r²SCAN ΔSCF on r²SCAN+rVV10 geometries gives a surface Ga atom (bonded to 3 N, and to O of the adsorbate; 0.1 Å above the adsorbate-free surface's top heavy atom) beside reacted RuO4 (split into O3Ru (on Ga and N) and O (on Ga)) on clean GaN(10$\bar{1}$0) surface (adsorption density 1.01 nm⁻²) (remark: its lab check passed, but had no case like this; other products may be lower) a Ga 2p3/2 CLS in the initial-state approximation, relative to the substrate peak of 0.76 eV.